Calculated properties

Calculations on the Si-O pair (Si on Ru's site and interstitial O) in Ru in P63/mmc (96-site supercell, 3.19 Å apart, sharing 2 host neighbours, O beside 4 Ru) with DFT (r2SCAN) (remark: not checked against measurements; may not be converged with the k-mesh) yield an Eb (positive if bound) of -0.024 eV. With PBEsol on rescaled r2SCAN geometries, we obtain for the substitutional-interstitial V-O pair (V on the Cu site) in copper in Fm-3m (108-site supercell, 1.76 Å apart, sharing 3 host neighbours, O beside 3 Cu) (remark: not checked against measurements) an Eb (positive if bound) of 0.868 eV. With PBEsol on rescaled r2SCAN geometries, we obtain for the oxygen-sulfur complex with each atom occupying its own iridium vacancy in an off-centre position in iridium in Fm-3m (108-site supercell, 2.92 Å apart, on lattice sites 2.72 Å apart, sharing no host neighbours, O beside 3 Ir, S beside 4 Ir) (remark: the same calculation in r2SCAN missed its lab check on indium's pairs in Cu and Ag; may include binding to the vacancies beside the guests) an Eb (positive if bound) of 0.768 eV. With HSE06+rVV10 on r2SCAN+rVV10 geometries, we obtain for one Zn atom on suspended single-layer 1H-WSe2 with a vacancy cluster of one W plus three nearest-neighbour Se atoms, cut from the top face (remark: the same calculation in r2SCAN+rVV10 missed its lab check) a binding strength at the deepest site, measured from the isolated atom (positive if bound) of 1.77 eV, a transition-state energy for penetration relative to the free atom of -1.45 eV, an energy at the most stable site relative to an adatom on the pristine sheet of -1.55 eV and a ΔETS for passing through the sheet (ref. adatom on pristine sheet) of -1.23 eV. Calculations on a pair of carbon and oxygen interstitials in tungsten in Im-3m (108-site supercell, 3.63 Å apart, sharing 1 host neighbour, C beside 6 W, O beside 4 W) with DFT (r2SCAN) (remark: not checked against measurements; the interaction reaches far, so further shells and periodic images may matter) yield an Eb (positive if bound) of 0.287 eV. With rev-vdW-DF2 on r2SCAN+rVV10 geometries, we obtain for single N atom on free-standing h-BN (monolayer), divacancy (remark: barely checked against measurements) a BE at the most stable site (vs. gas-phase atom, positive if bound) of 6.29 eV, a deepest-site energy with respect to half a N2 molecule of -1.17 eV and an energy relative to an adatom on the pristine sheet, at its deepest site of -5.77 eV. With r2SCAN+rVV10, we obtain for individual Ga atom on a free-standing 1H-WS2 monolayer in which O occupies one S site of the upper S plane (remark: this method missed its lab check) a binding strength at the deepest site, measured from the isolated atom (positive if bound) of 1.34 eV, a transition-state energy for penetration relative to the free atom of 4.43 eV, a most favourable site energy per Ga atom relative to bulk Ga of 1.69 eV, an E_f of the penetration transition state (μ_Ga = bulk Ga) of 7.46 eV, an energy at the most stable site relative to an adatom on the pristine sheet of -0.38 eV and a ΔETS for passing through the sheet (ref. adatom on pristine sheet) of 5.39 eV. Calculations on a single Cl atom on suspended graphene containing a 21.8° pentagon-heptagon tilt grain boundary with RPBE-D3(0) on r2SCAN+rVV10 geometries (remark: barely checked against measurements; a lower site may be missing) yield a BE at the most stable site (vs. gas-phase atom, positive if bound) of 1.06 eV, a deepest-site energy with respect to half a Cl2 molecule of 0.24 eV and an energy relative to an adatom on the pristine sheet, at its deepest site of -0.07 eV. Calculations on single Ca atom on free-standing monolayer 1H-WS2 with a V_WS6 vacancy complex (one W and its six S neighbours missing) with rev-vdW-DF2 on r2SCAN+rVV10 geometries (remark: the same calculation in r2SCAN+rVV10 missed its lab check; the empty opening is metastable) yield a binding strength at the deepest site, measured from the isolated atom (positive if bound) of 5.22 eV, a transition-state energy for penetration relative to the free atom of -4.64 eV, an energy at the most stable site relative to an adatom on the pristine sheet of -4.36 eV and a ΔETS for passing through the sheet (ref. adatom on pristine sheet) of -3.78 eV. With RPBE on rescaled r2SCAN geometries, we obtain for a pair of carbon interstitials in ruthenium aluminide in Pm-3m (CsCl type structure, 108-site supercell) (remark: not checked against measurements) a binding energy of the lowest-energy configuration found (positive = attractive) of -0.039 eV. Calculations on one Zr atom on free-standing monolayer 1T-PtS2 with two S vacancies, one in each face and as close as they can be with rev-vdW-DF2 on r2SCAN+rVV10 geometries (remark: the same calculation in r2SCAN+rVV10 missed its lab check; the empty opening is metastable; a lower state that displaces an atom of the sheet isn't counted) yield a binding strength at the deepest site, measured from the isolated atom (positive if bound) of 7.37 eV and an energy at the most stable site relative to an adatom on the pristine sheet of -1.65 eV. With HSE06+rVV10 on r2SCAN+rVV10 geometries, we obtain for one Hf atom on defect-free freestanding single-layer 1T-SnS2 (remark: the same calculation in r2SCAN+rVV10 missed its lab check; may not be converged; a lower state that displaces an atom of the sheet isn't counted) a binding strength at the deepest site, measured from the isolated atom (positive if bound) of 6.35 eV. With DFT (r2SCAN), we obtain for the substitutional Cu-P pair (both on Mo sites) in molybdenum in Im-3m (108-site supercell, 2.64 Å apart, on lattice sites 2.73 Å apart, sharing 3 host neighbours) (remark: this method missed its lab check on indium's pairs in Cu and Ag; may not be converged with the k-mesh) an Eb (positive if bound) of -0.036 eV. With DFT (r2SCAN), we obtain for the fluorine-oxygen complex with each atom occupying its own nickel vacancy in an off-centre position in nickel monoaluminide in Pm-3m (CsCl type structure, 108-site supercell, 2.39 Å apart, on lattice sites 4.05 Å apart, sharing 2 host neighbours, F beside 2 Al, O beside 4 Al and 1 Ni) (remark: not checked against measurements; may include binding to the vacancies beside the guests; the interaction reaches far, so further shells and periodic images may matter) an Eb (positive if bound) of 0.546 eV. With RPBE-D3(0) on r2SCAN+rVV10 geometries, we obtain for one C atom on free-standing graphene with a four-atom hole (one C and its three neighbours) (remark: barely checked against measurements) a BE at the most stable site (vs. gas-phase atom, positive if bound) of 7.60 eV and an energy relative to an adatom on the pristine sheet, at its deepest site of -6.46 eV. Calculations on one S atom on free-standing monolayer 1H-WS2 with one S vacancy in the upper face with rev-vdW-DF2 on r2SCAN+rVV10 geometries (remark: barely checked against measurements) yield a BE at the most stable site (vs. gas-phase atom, positive if bound) of 6.18 eV and an energy relative to an adatom on the pristine sheet, at its deepest site of -4.20 eV. Calculations on one Re atom on free-standing monolayer 1H-MoS2 with O in place of both S atoms of one column with RPBE on r2SCAN+rVV10 geometries (remark: the same calculation in r2SCAN+rVV10 missed its lab check) yield a binding strength at the deepest site, measured from the isolated atom (positive if bound) of 2.48 eV, a transition-state energy for penetration relative to the free atom of 0.77 eV, an energy at the most stable site relative to an adatom on the pristine sheet of -1.51 eV and a ΔETS for passing through the sheet (ref. adatom on pristine sheet) of 1.74 eV. Calculations on the Al_Rh-H_i pair in rhodium in Fm-3m (108-site supercell) with DFT (r2SCAN) (remark: not checked against measurements) yield a binding energy of the lowest-energy configuration found (positive = attractive) of 0.051 eV. With rev-vdW-DF2 on r2SCAN+rVV10 geometries, we obtain for Re single atom + V_Se(top) in free-standing 1T-HfSe2 monolayer (remark: the same calculation in r2SCAN+rVV10 missed its lab check) a binding strength at the deepest site, measured from the isolated atom (positive if bound) of 4.91 eV, a transition-state energy for penetration relative to the free atom of -3.68 eV, an energy at the most stable site relative to an adatom on the pristine sheet of -0.69 eV and a ΔETS for passing through the sheet (ref. adatom on pristine sheet) of 0.55 eV. With RPBE on r2SCAN+rVV10 geometries, we obtain for one V atom on free-standing monolayer 1H-MoSe2 with one Mo vacancy (remark: the same calculation in r2SCAN+rVV10 missed its lab check) a binding strength at the deepest site, measured from the isolated atom (positive if bound) of 10.36 eV, a transition-state energy for penetration relative to the free atom of -4.48 eV, an energy at the most stable site relative to an adatom on the pristine sheet of -8.80 eV and a ΔETS for passing through the sheet (ref. adatom on pristine sheet) of -2.92 eV. With HSE06+rVV10 on r2SCAN+rVV10 geometries, we obtain for one Ca atom on free-standing monolayer 1H-MoSe2 with O in place of one Se of the upper face (remark: the same calculation in r2SCAN+rVV10 missed its lab check) a binding strength at the deepest site, measured from the isolated atom (positive if bound) of 2.39 eV, a transition-state energy for penetration relative to the free atom of 1.54 eV, an energy at the most stable site relative to an adatom on the pristine sheet of -1.17 eV and a ΔETS for passing through the sheet (ref. adatom on pristine sheet) of 2.76 eV. Calculations on one Cs atom on free-standing monolayer 1H-MoSe2 with one Mo vacancy with rev-vdW-DF2 on r2SCAN+rVV10 geometries (remark: the same calculation in r2SCAN+rVV10 missed its lab check) yield a binding strength at the deepest site, measured from the isolated atom (positive if bound) of 2.81 eV, a transition-state energy for penetration relative to the free atom of 1.64 eV, an energy at the most stable site relative to an adatom on the pristine sheet of -1.34 eV and a ΔETS for passing through the sheet (ref. adatom on pristine sheet) of 3.12 eV. Calculations on a pair of Ti atoms, each substituting for Co, in cobalt in Fm-3m (108-site supercell, 3.44 Å apart, on lattice sites 3.51 Å apart, sharing 4 host neighbours, parallel moments) with RPBE on rescaled r2SCAN geometries (remark: the same calculation in r2SCAN missed its lab check on indium's pairs in Cu and Ag) yield an Eb (positive if bound) of 0.064 eV. With r2SCAN+rVV10, we obtain for one Re atom on a free-standing trigonal-prismatic (1H) WSe2 monolayer with two adjacent Se top-bottom pairs missing (remark: this method missed its lab check; at its deepest site the atom has taken the place of one W, which it pushed off) a binding strength at the deepest site, measured from the isolated atom (positive if bound) of 5.87 eV, a most favourable site energy per Re atom relative to bulk Re of 2.09 eV and an energy at the most stable site relative to an adatom on the pristine sheet of -5.05 eV.